{"compound": "Cu2Pt6Ca3Sr", "space_group": "R3m", "method": "r2SCAN+SOC", "remark": "doubtful: it includes the strain energy of another functional's geometry", "mixing enthalpy with respect to R-3m Ca2Pt3Cu and R-3m Sr2Pt3Cu [meV atom⁻¹]": 5.086}